CdZnW₂O₈ [P2, monoclinic], at 20 GPa
functional: GLLB-SC
computed band gap: 4.53 eV